Calculated properties

When rhombohedral Rh4PtSi2 (space group No. 166) (on the lattice of Rh4NiSi2) is calculated with DFT (PBEsol), the D(E) averaged from about 0.2 eV below to about 0.2 eV above E_F is 0.600 states/eV per atom, the second-order elastic constant C11 is 341.4 GPa, the second-order elastic constant C12 is 394.7 GPa, the second-order elastic constant C13 is 256.3 GPa, the second-order elastic constant C33 is 327.5 GPa and the second-order elastic constant C44 is 91.46 GPa. When NbMo2Pt2Al4 (space group C222) (at 4 GPa) is calculated with SG4, the D(E) averaged from about 0.2 eV below to about 0.2 eV above E_F is 0.790 states/eV per atom. We ran rev-vdW-DF2 on trigonal NiCu5Al4 (space group No. 156) and found that its D(E) averaged from about 0.2 eV below to about 0.2 eV above E_F is 0.482 states/eV per atom and its largest atomic spin magnetic moment is 0.007 Bohr magnetons. When hexagonal Hf3Zr3GaBi2 (space group No. 189) is calculated with WC, the D(E) averaged from about 0.2 eV below to about 0.2 eV above E_F is 0.382 states/eV per atom.